* Cs2MoBr5I (space group I4mm): mBEEF theoretical E_g 0.20 eV